Calculations on In3Te4 in C2/m with r²SCAN+rVV10 yield a formation energy from the elements of -0.36 eV/atom.
With r²SCAN, we obtain for Ca5Rh2Au2 in Cmce a width of the photon-energy range with hyperbolic dispersion of 0.00 eV and an average interband ε₂ between 800 and 2500 nm of 33.
Calculations on C12H11NO3S2 in P-1 with r²SCAN+rVV10 yield a formation energy from the elements of -0.19 eV/atom.
Calculations on NpS2Br2 in C2/m with r²SCAN+rVV10 yield a smallest sulfur–sulfur separation d_min of 2.05 Å, a shortest Np–S distance of 2.76 Å and a shortest Np–Br distance of 2.86 Å.
With r²SCAN, we obtain for Sc2MgPd in P4/mmm an interband part of Im ε(ω) at a photon energy of 0.5 eV of 92, an interband part of Im ε(ω) at a photon energy of 0.75 eV of 33, an interband part of Im ε(ω) at a photon energy of 1 eV of 21, an interband part of Im ε(ω) at a photon energy of 1.25 eV of 17, an interband part of Im ε(ω) at a photon energy of 1.5 eV of 16 and an interband part of Im ε(ω) at a photon energy of 2 eV of 12.
With r²SCAN+U, we obtain for BiFeCr2O8 in C2/m a K_0 of 191 GPa.
Calculations on ZnMnPa2O8 in C2 with r²SCAN yield a volume of 11.7 Å³ per atom.
Calculations on La4Ag5Sb7 in I-42m with r²SCAN+rVV10 yield a plasma energy ħω_p of 3.35 eV, an rms electron group velocity at E_F of 8.87 ×10⁵ m/s, a ρ_0 × λ of 43.4 ×10⁻¹⁶ Ω m², a lowest Drude plasma frequency of 0.60 eV, a largest principal value of ω_p of 4.08 eV and a resistivity × MFP along the best axis of 29.6 ×10⁻¹⁶ Ω m².